Simulation summary

We ran r²SCAN+rVV10 on neutral interstitial oxygen (O_i) in Mg3Hf2TaN6 (C2/m) (36-atom supercell) and found that its DOS near EF (about ±0.4 eV) is 0.086 states/eV per atom.
We ran SG4 on Pd substituting for Y (8-fold site) in Y5Si3 (P63/mcm) (5% Pd) and found that its DOS near EF (about ±0.4 eV) is 0.656 states/eV per atom.
We ran HSE12s on substitutional gold on the titanium site (Au_Ti) in L12 TiPd3 (1 of 8 replaced) (remark: doubtful) and found that its DOS near EF (about ±0.4 eV) is 0.170 states/eV per atom.
We ran r²SCAN+SOC on Ag substituting for Rh in Y4RhAl (F-43m) (1 in 4) and found that its DOS near EF (about ±0.4 eV) is 0.847 states/eV per atom.